{"formula": "Ni6Cu3Ga2Si", "sg": "P-3m1", "case": "(0001) surface, slab: large", "xc": "the study of adsorption in BEEF-vdW (on RPBE's structures)", "BEEF-vdW ensemble spread in ΔE_ads(CH3) [eV]": 0.13}